First-principles data

r2SCAN predicts that the rhombohedral ScAsO3(11-20) surface [R3c] has a surface formation energy of 0.26 J/m2.
r2SCAN gives the tetragonal Sc-Fe compound Sc2Fe(001) surface [I4/mmm] (NSP calculation) a surface formation energy of 0.88 J/m2.
derived from HSE06, and from the study of self-trapping (r2SCAN, with the carrier's self-interaction removed), with any spin-orbit correction predicts that KSCN [Pbcm] has a computed Eg (incl. any SOC shift) − STH level depth of 4.28 eV.
r2SCAN predicts that orthorhombic SrLaCuSe3 (strontium lanthanum copper selenide) [Pnma] has a volume per atom of 25.2 Å^3/atom.
r2SCAN predicts that tetragonal Mn-Co-Ga compound MnCo5Ga4 [P4/mmm] has a modulus of rigidity (G) of 92 GPa and a Young modulus of 236 GPa.
r2SCAN (on a learned potential's structures, which DFT didn't relax again where its forces were small, with any size correction from that potential's own relaxations) predicts that tetragonal GdV2O4 (gadolinium vanadium oxide) [I4_1/amd] has a copper interstitial migration energy along the most favorable pathway of 0.354 eV.
r2SCAN gives orthorhombic Ba-Ga-Bi compound BaGaBi2 [Cmcm] (remark: with most of the surface rearranged) an average surface energy of the equilibrium crystal shape of 0.26 J/m2, a relative area of the most exposed facet family in the Wulff construction of 42 %, an equilibrium crystal shape (ECS) flatness of 1.418, a Wulff shape elongation of 1.38, a sphericity Ψ of the equilibrium particle shape of 0.86 and a nanoparticle formation energy (size 5 nm) of -0.439 eV per atom.
HSE06 predicts that monoclinic AgRhS2 (silver rhodium sulfide) [P2_1/m] has a computed band-gap energy of 1.62 eV.
r2SCAN predicts that tetragonal Tm-Mg-Al compound Tm3Mg2Al [P4/mmm] has a modulus of rigidity (G) of 32 GPa and a Young modulus of 80 GPa.
r2SCAN, against HSE06's band edges predicts that H at an interstitial site (H_i) in orthorhombic perovskite SrHfO3 [Pnma] has a defect donor level below the conduction band edge of 1.70 eV, an acceptor level position above Ev of 4.15 eV, a trap depth of the deepest defect level, relative to the nearest band edge of 1.70 eV and a ΔE_form(H_i, q = +1, EF = E_VBM) for a H2 gas reservoir of -1.70 eV.
r2SCAN gives cubic SrVO3 a net magnetization of 0.20 μB/atom.
r2SCAN gives rhombohedral Sc5Se4S [R-3m] a modulus of rigidity (G) of 47 GPa and a Young modulus of 121 GPa.
r2SCAN predicts that monoclinic HfTa5C4 (hafnium tantalum carbide) [C2/m] has a net magnetization of 0.00 μB/atom.
r2SCAN gives cubic Mn-Al compound MnAl31 [Pm-3m] a net magnetization of 0.10 μB/atom.
r2SCAN gives SrSc2O4 [Cmcm] a compression modulus of 155 GPa.
r2SCAN predicts that orthorhombic BaZnS2 (barium zinc sulfide) [Pnma] has a compression modulus of 53 GPa.
r2SCAN gives the tetragonal Zr-Ti-Ag compound ZrTiAg(001) surface [I4mm] a DFT-r2SCAN adsorption energy of atomic fluorine of -2.654 eV.
r2SCAN gives cubic Ti2C (NSP calculation) a density of 4.47 g/cm^3, an E_coh of 6.41 eV per atom and a DOS(EF) of 0.376 per eV per atom.
Experiment gives ZnF2 (P42/mnm) a density of 4.95 g/cm³ (tetragonal) and a cohesive energy of 3.63 eV per atom (heats of formation). r2SCAN predicts that tetragonal ZnF2 has a density of 4.96 g/cm^3 and an E_coh of 3.67 eV per atom.
Measurements on MgPdF6 (R-3) find a density of 4.21 g/cm³ (LiSbF6 type, X-ray). r2SCAN gives rhombohedral MgPdF6 (magnesium palladium fluoride) [R-3] a density of 4.23 g/cm^3, an energy relative to competing phases of -69 meV atom⁻¹ and an E_coh of 3.74 eV per atom.
r2SCAN+U predicts that monoclinic Ca3SnV4(PO4)8 [Cm] has a density of 3.42 g/cm^3 and an energy relative to competing phases of 40 meV atom⁻¹.
r2SCAN predicts that rhombohedral Y-Mn-Co compound Y2Mn2Co15 [R-3m] has a computed band-gap energy of 0.00 eV.
r2SCAN predicts that cubic Ba3Nb4O12 (barium niobium oxide) [Im-3m] has a computed band-gap energy of 0.00 eV.
r2SCAN predicts that tetragonal KBaMg2Si2 (potassium barium magnesium silicide) [P4mm] has an enthalpy of formation of -0.25 eV per atom.